DFT results

Crystal  Case  Method  Remark  Average bond length for the stretching mode [Å]  Bond-parallel Cartesian force constant k_∥ between the two bonded atoms [eV/Å²]  Participation of the named motion in the band [%]
OH-terminated α-cristobalite SiO2(101) with 4.9 single Si-OH groups per nm²  band of the Mo-N stretch of N bonded to C and Mo (mixed with the rock of CH3 bonded to C; C-N stretch of N bonded to C and Mo; one mode per cell) at the reacting site after the step O-H* + Mo(NtBu)2(NMe2)2 → O-Mo(NtBu)2(NMe2)* + HNMe2, 1.6 nm² surface cell  r2SCAN+rVV10  the product may have lower forms  1.775  33.9  46